Computed values

formula; space group; system; method; remark; spectral width of the emission at T = 0 K (h⁺ capture, initial q = +3) [eV]
monoclinic HfO2; P21/c; Te on O's site, on the O site with 4 Hf neighbours at a mean 2.20 Å, net spin 0 μB at charge +4 and 1 μB at charge +3; HISS; "it has rearranged away from the named sites; one charge is never the lowest (negative U); an unsure charge correction; the host also self-traps holes; such values missed their lab check"; 0.57